r2SCAN+rVV10//rev-vdW-DF2 predicts that the surface reaction Mo(C$_6$H$_6$)$_2$* → Mo(cyclo[CCHCHCHCHCH])(C$_6$H$_6$)* + H* on Mo(321) with a preadsorbed CO coverage of 6.6 per nm² (supercell area of 1.67 nm²) (remark: the same calculation in rev-vdW-DF2 missed its lab check on clean surfaces' barriers; it binds differently on the clean surface) has a change in transition-state energy from the clean surface, with both energies relative to the gas of 2.56 eV.